First-principles data

the gas-phase reaction MoOBr4 + NH3 → MoOBr3(NH2) + HBr was studied in transition-state theory on ωB97M(2)//ωB97M-V (remark: not checked against measurements; the program warned about an electronic state; the barrier from the reactants' complex may be much higher), where its log10 of the rate per molecule in s⁻¹ under 100 Pa of the co-reactant (200 °C) equals -3.5, its log10 of the rate per molecule in s⁻¹ under 100 Pa of the co-reactant (300 °C) equals -2.5 and its log10 of the rate per molecule in s⁻¹ under 100 Pa of the co-reactant (400 °C) equals -1.8.
Within transition-state theory on PBE0-D3(BJ), the gas-phase reaction Sb(OMe)3 + NH3 → Sb(NH2)(OMe)2 + MeOH (remark: not checked against measurements; the barrier from the reactants' complex may be much higher) is found to have a log10 of the rate per molecule in s⁻¹ under 100 Pa of the co-reactant (200 °C) of -2.7, a log10 of the rate per molecule in s⁻¹ under 100 Pa of the co-reactant (300 °C) of -1.9 and a log10 of the rate per molecule in s⁻¹ under 100 Pa of the co-reactant (400 °C) of -1.3.